- GaN (space group P63mc), wurtzite phase, tensile loading in the [2-1-10] direction under 8 GPa constant confining pressure, remaining stresses relaxed, stress and strain measured from the hydrostatically compressed state: RPBE (remark: not checked against measurements) theoretical tensile strength, taken at the first true-stress peak 34.6 GPa, engineering strain corresponding to the ideal tensile strength 22.5 %